Formula & System & Functional & P-O Wiberg bond order (bond to the leaving group) & IAO charge on the central P atom [e] & Partial charge on the leaving oxygen from intrinsic atomic orbital analysis [e] & Wiberg bond index of the forming P–O bond \\
\hline
first transition state in the aqueous cleavage of the P-O bond of PH(O)(OCH2CH3)-OCH2CH3 by acid hydrolysis with H3O⁺ & 3 further explicit waters, etchant at 1 mol/L, associative path; at this point: P-O forms and 2 H transfers & ωB97M-V/SMD//B3LYP-D4 & 0.81 & 1.94 & -0.68 & 0.27 \\